Q: What does r²SCAN+SOC give for trigonal Sn₂TeS₆ in P3̄1m (remark: The undoped crystal's own electrons and holes change the coefficient by 10 μV/K or more up to 10¹⁸ per cm³ at 900 K, and the second set's often at heavier doping and lower temperature too. Those values hang on the gap, and on giving electrons and holes the same relaxation time. r2SCAN usually makes a gap too narrow. HSE06 gives these bands a gap of 1.36 eV)?
A: The n_i at 600 K is 1.2e+16 cm^-3 and the n_i at 900 K is 5.5e+17 cm^-3.